Simulation summary

[DFT (PBE)] CoSnO3 [R-3]: E_f = -1.1 eV/atom
[r²SCAN+D3(BJ)] Zn2Sc3GaO8 [R-3m]: E_f = -2.9 eV/atom
[DFT (PBE)] HfMoN2 [P-6m2]: E_f = -0.8 eV/atom
[PBE+D4] In3GaSe3S [Cm] (remark: doubtful: it includes the strain energy of another functional's geometry): E_f = -0.5 eV/atom
[DFT (PBE)] Y2Si3N4O3 [P-421m]: E_f = -2.1 eV/atom
[SevenNet-l3i5+D3(BJ) (machine-learned potential)] orthorhombic CaHfO3 [Pnma]: E_f = -3.5 eV/atom [observed: formation enthalpy = -433 kcal/mol, or -3.755 eV/atom (298 K)]
[PET-MAD-S 1.6 (machine-learned potential)] HfSn [P213]: E_f = -0.3 eV/atom
[DFT (PBEsol)] vacancy-ordered double perovskite Cs2TiCl6: E_f = -1.9 eV/atom [observed: formation enthalpy = -1797 kJ/mol]
[DFT (r2SCAN)] AlB3N2As2 [Imm2]: E_f = -0.1 eV/atom
[DFT (PBEsol)] LiZnPTeSe3 [P1]: E_f = -0.4 eV/atom
[DFT (r2SCAN)] InAl2AsBi2 [Cm]: E_f = -0.2 eV/atom
[DFT (LDA)] VSn2S6 [C2/m], two-dimensional crystal, layer number N = 1 (remark: doubtful: it includes the strain energy of another functional's geometry): E_f = -0.5 eV/atom
[DFT (LDA)] Hf2Si [I4/mcm]: E_f = -0.8 eV/atom [observed: formation enthalpy = -188.3 kJ/mol]
[MACE-MPA-0+D3(BJ) (machine-learned potential)] Li2PdO2 [Immm]: E_f = -1.5 eV/atom
[optB88-vdW] HfSnSe2Te2 [Pm], two-dimensional crystal, layer number N = 1 (remark: doubtful: it includes the strain energy of another functional's geometry): E_f = -0.5 eV/atom
[PET-OMAD-S (machine-learned potential)] 3R-Nb2CS2 (remark: doubtful: it includes the strain energy of another functional's geometry): E_f = -1.0 eV/atom